| compound | case | theory | remark | result |
|---|---|---|---|---|
| OH-terminated amorphous HfO<sub>2</sub> (6.7 OH nm⁻²) | reaction O-H* + Hf(NMe2)4 → O-Hf(NMe2)3* + HNMe2 (Hf(NMe2)4 = tetrakis(dimethylamido)hafnium) at a full inhibitor layer of butanoic acid (bound by nPrCOOH + OH* → C4H7O2* + H2O; 5.0 per nm²), slab cell with a surface area of 1.19 nm² | r2SCAN+rVV10 | not checked against measurements; from a constrained structure, not a true saddle; one patch of a glass that a learned potential made | ΔE<sub>TS</sub> (vs. separated reactants) 4.87 eV; activation barrier from the adsorbed state 5.57 eV; transition-state destabilization by the inhibitor (positive if raised), inhibited minus uninhibited surface at their respective best sites 6.93 eV |
| bare TiN(100) surface | reaction Ru(acac)2(CO)2 → C12H13O6Ru* + H* (by C-H scission, with the H going to the surface's N; Ru(acac)2(CO)2 = bis(acetylacetonato)dicarbonylruthenium) at a full inhibitor layer of bis(dimethylamino)dimethylsilane (bound by SiMe2(NMe2)2 → SiC4H12N* + C2H6N*; 1.1 per nm²), slab cell with a surface area of 1.78 nm² | rev-vdW-DF2//r2SCAN+rVV10 | not checked against measurements | ΔE<sub>TS</sub> (vs. separated reactants) 0.75 eV; activation barrier from the adsorbed state 1.57 eV; transition-state destabilization by the inhibitor (positive if raised), inhibited minus uninhibited surface at their respective best sites 2.28 eV; reaction energy before product desorption, relative to the separated reactants 0.60 eV |
| bare W(110) slab | reaction [C3H5O]* + HfCl4 → Cl* + [C3H5O]HfCl3 at a full inhibitor layer of acetone (bound by acetone → C3H5O* + ½ H2; 4.7 per nm²), slab cell with a surface area of 1.48 nm² | r2SCAN+rVV10 | not checked against measurements; the top may be a constrained point on the way into the layer | ΔE<sub>TS</sub> (vs. separated reactants) -0.45 eV |
| bare Cu(111) | reaction HfCp(NMe2)3 → Hf(C5H5)(NMe2)2* + NMe2* (HfCp(NMe2)3 = (cyclopentadienyl)tris(dimethylamido)hafnium) at a full inhibitor layer of isopropanol (bound by iPrOH → C3H7O* + ½ H2; 3.4 per nm²), less one molecule per cell,, 1.48 nm² cell | optB88-vdW//r2SCAN+rVV10 | not checked against measurements; a lower path may exist; the inhibitors move aside, over an unknown barrier | ΔE<sub>TS</sub> (vs. separated reactants) 1.24 eV; activation barrier from the adsorbed state 2.52 eV; transition-state destabilization by the inhibitor (positive if raised), inhibited minus uninhibited surface at their respective best sites 1.63 eV |
| clean CoSi<sub>2</sub>(111) whose top three atomic planes are Si, Co and Si, in that order | reaction Hf(NMe2)4 → C8H23HfN4* + H* (by C-H scission; Hf(NMe2)4 = tetrakis(dimethylamido)hafnium) at a full inhibitor layer of butanethiol (bound by BuSH → C4H9S* + H*; 3.6 per nm²), less one molecule per cell,, slab cell with a surface area of 1.10 nm² | optB88-vdW//r2SCAN+rVV10 | not checked against measurements | ΔE<sub>TS</sub> (vs. separated reactants) 0.20 eV; activation barrier from the adsorbed state 1.59 eV; transition-state destabilization by the inhibitor (positive if raised), inhibited minus uninhibited surface at their respective best sites 1.99 eV |
| bare Ru(0001) | reaction [C6H5O]* + Ru(tmm)(CO)3 → [C6H5O]Ru(tmm)(CO)2* + CO (Ru(tmm)(CO)3 = tricarbonyl(trimethylenemethane)ruthenium) at a full inhibitor layer of phenol (bound by phenol → C6H5O* + ½ H2; 2.5 per nm²), 1.57 nm² cell | optB88-vdW//r2SCAN+rVV10 | not checked against measurements | ΔE<sub>TS</sub> (vs. separated reactants) 1.03 eV; activation barrier from the adsorbed state 1.73 eV; reaction energy before product desorption, relative to the separated reactants 0.58 eV; reaction energy from the separated reactants to the separated products 0.81 eV |
| OH-terminated amorphous SiO<sub>2</sub> (4.1 OH nm⁻²) | reaction Si(OH)(OtBu)3 → C12H27O4Si* + H* (by O-H scission, and then H2O leaves to the gas; Si(OH)(OtBu)3 = tris(tert-butoxy)(hydroxy)silane) at a full inhibitor layer of (dimethylamino)trimethylsilane (bound by SiMe3(NMe2) + H* → SiC3H9* + C2H7N; 2.8 per nm²), slab cell with a surface area of 1.45 nm² | rev-vdW-DF2//r2SCAN+rVV10 | not checked against measurements; a higher saddle may lie on the way; an unconfirmed saddle; one patch of a glass that a learned potential made; the slab has a lower form | ΔE<sub>TS</sub> (vs. separated reactants) 2.52 eV; activation barrier from the adsorbed state 3.20 eV; transition-state destabilization by the inhibitor (positive if raised), inhibited minus uninhibited surface at their respective best sites 2.70 eV |
| bare NiAl(110) surface | reaction Ru(tmm)(CO)3 → Ru(CO)3* + tmm* (Ru(tmm)(CO)3 = tricarbonyl(trimethylenemethane)ruthenium), slab cell with a surface area of 0.92 nm² | rev-vdW-DF2//r2SCAN+rVV10 | r2SCAN+rVV10 missed its lab check on barriers; a higher saddle may lie on the way; the saddle covers only part of the step; the saddle may be that of another motion | ΔE<sub>TS</sub> (vs. separated reactants) -0.67 eV |
| amorphous Si<sub>3</sub>N<sub>4</sub> film surface with NH<sub>2</sub> and NH site densities of 4.3 and 4.3 nm⁻², respectively | reaction N-H* + Ru(tmm)(CO)3 → N-Ru(CO)3(tmm·H)* (Ru(tmm)(CO)3 = tricarbonyl(trimethylenemethane)ruthenium) at a full inhibitor layer of 1,2-ethanedithiol (bound by ethanedithiol + NH2* → C2H5S2* + NH3; 3.4 per nm²), slab cell with a surface area of 1.16 nm² | rev-vdW-DF2//r2SCAN+rVV10 | not checked against measurements; from a constrained structure, not a true saddle; its edge-sharing tetrahedra may be unusually reactive; one patch of a glass that a learned potential made; the reference layer relaxed to a lower form; the slab has a lower form; the true top may be higher | ΔE<sub>TS</sub> (vs. separated reactants) 1.90 eV; transition-state destabilization by the inhibitor (positive if raised), inhibited minus uninhibited surface at their respective best sites 1.51 eV |
| bare Co(0001) slab | reaction CoCp2 → Co(C5H5)* + C5H5* (CoCp2 = bis(cyclopentadienyl)cobalt) at a full inhibitor layer of acetic acid (bound by AcOH → C2H3O2* + ½ H2; 6.8 per nm²), slab cell with a surface area of 1.47 nm² | rev-vdW-DF2//r2SCAN+rVV10 | not checked against measurements; a structure isn't fully relaxed; a surface atom is drawn up, over an unknown barrier; from a constrained structure, not a true saddle | ΔE<sub>TS</sub> (vs. separated reactants) 4.22 eV; transition-state destabilization by the inhibitor (positive if raised), inhibited minus uninhibited surface at their respective best sites 5.08 eV |
| Mo(110) with a (2×1) overlayer of 0.5 ML O in threefold hollow sites | reaction [C6H5N]H* + Hf(NMe2)4 → [C6H5N]Hf(NMe2)3* + HNMe2 (Hf(NMe2)4 = tetrakis(dimethylamido)hafnium) at a full inhibitor layer of aniline (bound by aniline → C6H6N* + ½ H2; 3.9 per nm²), less one molecule per cell,, slab cell with a surface area of 1.82 nm² | rev-vdW-DF2//r2SCAN+rVV10 | not checked against measurements; from a constrained structure, not a true saddle | ΔE<sub>TS</sub> (vs. separated reactants) 0.97 eV; activation barrier from the adsorbed state 1.69 eV |